DFT (r2SCAN) predicts that a dilute F solute on N's site in WC-type MoN (P-6m2) (remark: with a chemical potential of -1.09 eV for the replaced atom) has an impurity solution energy relative to its pure element of -0.55 eV.